DFT results

## a-Si3N4, one Kr atom
transition-state theory on r2SCAN on r2SCAN+rVV10 geometries results
remark: not checked against measurements; a learned potential made the glass; uncertain by an order of magnitude or more; a real film may be far more permeable; in some cells a lower path may be missing
decadic logarithm of the gas permeability coefficient in mol/(m s Pa), low-concentration limit, 25 °C, median of 5 model cells: -173.6
decadic logarithm of the gas permeability coefficient in mol/(m s Pa), low-concentration limit, 200 °C, median of 5 model cells: -114.9
decadic logarithm of the gas permeability coefficient in mol/(m s Pa), low-concentration limit, 400 °C, median of 5 model cells: -85.2
decadic logarithm of the gas permeability coefficient in mol/(m s Pa), low-concentration limit, 900 °C, median of 5 model cells: -55.2

## single Cu adatom on monolayer h-BN
r2SCAN+rVV10 results
shortest interatomic distance to B at the top of the lowest hopping barrier: 2.27 angstrom
elevation above the unadsorbed surface's outermost atom at the activated state of the easiest hop: 2.20 angstrom
q_Bader at the saddle point of the easiest hop: 0.03 e
absolute value of the Hirshfeld-projected spin moment on the adatom, easiest-hop TS: 0.79 μ_B

## low-k organosilicate glass (SiCOH) with a 2:3 CH3:Si ratio (Si27C18O45H54 supercell), one Ne atom
r2SCAN on r2SCAN+rVV10 geometries results
remark: not checked against measurements; the glass is a bond-switching model; in some cells a lower path may be missing, or the top is approximate, as no saddle converged
5-cell median of the bottleneck energy on the easiest permeation path through the glass, relative to the permeant in vacuum: 0.10 eV
median diffusion activation energy E_D (5 cells, maximum along the most favourable pathway through the glass, measured from the most stable site): 0.16 eV

## amorphous In-Ga-Zn oxide (In:Ga:Zn = 2:1:2), In atom (bonded to 5 O; 3.86 Å from the defect) at an O vacancy (charge +2; the missing O was bonded to 2 In, 1 Ga and 1 Zn; nearest metals Zn at 1.9 Å, Ga at 2.0 Å, In at 2.4 Å, In at 2.6 Å and Ga at 3.3 Å)
r2SCAN results
remark: such values missed their lab check, which had only other elements; a learned potential made the glass
¹¹⁵In nuclear quadrupole coupling constant (C_Q): 255 MHz
EFG asymmetry parameter η: 0.86

## freestanding (100)-oriented antipolar Pbca Hf0.5Zr0.5O2 thin film with a thickness of 6 cation layers, orientation referred to a 10.0 Å × 5.2 Å × 5.1 Å cell, cation planes alternately Hf and Zr, 2 surface O per 27 Å² on each face replaced with 2 F apiece
r2SCAN+rVV10 results
remark: not checked against measurements
CN_eff (cation layer 1 from the surface, two-face average): 6.7
CN_eff (cation layer 2 from the surface, two-face average): 6.5
CN_eff (cation layer 3 from the surface, two-face average): 6.8

## surface-hydroxylated m-HfO2(-111) (2.3 OH_t and 2.3 OH_br per nm²), Cl atom (bonded to Hf of the surface) of reacted HfCl4 (split into Cl3Hf (on Hf and O) and Cl (on Hf)), surface concentration Γ = 0.76 nm⁻²
PBEsol ΔSCF on r2SCAN+rVV10 geometries results
remark: its lab check passed, but had no case like this; other products may be lower
Cl 2p3/2 XPS peak position on a binding-energy scale zeroed at the adsorbate-free surface's vacuum level and calibrated with one measured line: 202.65 eV

## delta-Pd2Al3 (P-3m1, #164)
RPBE + Boltzmann transport results
remark: the same calculation in r2SCAN missed its lab check
electron mean free path in the a direction at 295 K, as the ρλ product over the electron-phonon resistivity: 19.7 nm
phonon-limited electron mean free path at 295 K along the c axis, calculated as ρλ divided by the phonon-limited resistivity: 21.1 nm
current-weighted average electronic mean free path in the a direction at 295 K: 21.3 nm
current-weighted electron MFP along c at 295 K: 23.1 nm

## silicon (100) surface in the 2×1 reconstruction with one hydrogen atom bonded to each dimer atom, Sn atom (in C6H18N3Sn; bonded to 3 N, and to Si of the surface) of reacted Sn(NMe2)4 (split into C6H18N3Sn (on Si) and C2H6N (on Si)), surface concentration Γ = 0.85 nm⁻²
r2SCAN+rVV10 results
remark: other products may be lower
shortest Sn–N bond length: 2.03 angstrom
longest Sn-N bond distance: 2.07 angstrom
interatomic distance of the Sn-Si bond (adsorbate to substrate): 2.62 angstrom
vertical distance above the highest heavy atom of the adsorbate-free surface: 2.7 angstrom

## cubic zinc selenide (ZnSe) (F-43m, #216), glide on (111) with slip vector 1/2[1-10], shuffle-set slip, 10×10²⁰ conduction electrons per cubic centimeter
PBEsol on r2SCAN geometries results
remark: not checked against measurements
unstable stacking fault energy γ_usf with relaxation only normal to the slip plane: 666 mJ/m²

## appearance of Br⁺ from gaseous SiFBr3 under electron impact (co-products: SiFBr2 + 2 e⁻)
r2SCAN-D4//ωB97X-D3(BJ) results
remark: not checked against measurements
thermochemical threshold at 0 K: 15.65 eV

## atomic O adsorbed on Ir(111) precovered with 7.4 O per nm², 1.61 nm² cell
optB88-vdW//rev-vdW-DF2 results
remark: the same calculation in rev-vdW-DF2 missed its lab check on clean surfaces; the clean surface's cell may differ in width
ΔΔE_ads vs. clean surface (positive = weaker binding): 0.73 eV

## Σ11 (113) twin boundary in B20 CoSi
PBEsol results
remark: not checked against measurements
excess energy of the grain boundary per unit area: 1.222 J m-2